supported W_5 cluster on bare hex-La2O3(0001), lowest heaped or upright form | r²SCAN+rVV10 | min. d(W–W), intracluster 2.24 angstrom | shortest adsorbate–O(surface) distance 1.99 angstrom | sum of the Bader charges of the cluster atoms 0.37 e | net spin magnetization of the cluster by Hirshfeld partitioning 0.2 Bohr magnetons | E_adh (vs. isolated cluster at its as-adsorbed geometry, positive if bound) 6.82 eV